Computed values

Crystal  Space group  System  Method  Remark  Result
Ti3GeO8  Cm, No. 8  (100) plane strained biaxially by +1.5%  GFN1-xTB (tight binding)  doubtful: it relaxed to a cell whose proportions differ from the given one's by over 8%  calculated band gap 1.85 eV
W3Hf4  Imm2, No. 44  -  r2SCAN+rVV10  doubtful: it includes the strain energy of another functional's geometry  E_f 0.36 eV atom⁻¹
RuFe  P4/mmm, No. 123  -  PBEsol  doubtful  length of lattice vector a 2.570 angstrom; unit-cell edge length c 3.546 angstrom; mass density 11.13 g/cc; average distance from each atom to its closest neighbor 2.539 angstrom
AlIn2P3  I-4m2, No. 119  -  PET-MAD-S 1.6 (machine-learned potential)  -  elastic constant C44 48.17 GPa; polycrystalline Poisson's ratio ν (Hill average) 0.280; empirical-model Hv 5.405 GPa; longitudinal wave velocity of the polycrystalline aggregate 5.371 km/s; aggregate shear-wave velocity V_S 2.971 km/s; Debye characteristic temperature from elastic data 342.3 K